Q: What does DFT (r2SCAN) give for magnesium dioxide (space group Pa3̄)?
A: The heat of formation is -1.87 eV atom⁻¹.
Experimentally, MgO2 (Pa-3) has a formation enthalpy of -148.9 kcal/mol, or -2.152 eV/atom (298 K).